{"compound": "Sb2O2S", "space_group": "C2/c", "method": "PBEsol", "average distance from the Sb site to its 3 nearest neighbors [angstrom]": 2.164}